Computed values

When KNa2AgBr4 (I-4m2) is calculated with r2SCAN+rVV10, the mass density is 3.88 g/cm³ and the cohesive energy (E_coh) is 3.00 eV/atom. We ran r²SCAN on PtThTe (platinum thorium telluride) (#129) and found that its mass density is 11.58 g/cm³ and its Fermi-level density of states is 0.288 per eV per atom. We ran r²SCAN on Rb2Ba2CeO5 (C2) and found that its r2SCAN electronic dielectric constant is 3.74. We ran r²SCAN on RbBiO3 (rubidium bismuth oxide) (#221) and found that its mass density is 7.45 g/cm³, its formation energy with respect to competing phases is 84 meV atom⁻¹ and its Fermi-level density of states is 0.44 per eV per atom.